Computed values

* CaCo2Ge2 in #139: HSEsol volume per atom 15.4 Å³ per atom
* La2PtGe3 in #25: r2SCAN+SOC volume per atom 23.3 Å³ per atom
* Cr4PtGaS8 in #216: PBEsol volume per atom 17.0 Å³ per atom
* In4NAs2Bi in #156: r2SCAN volume per atom 27.1 Å³ per atom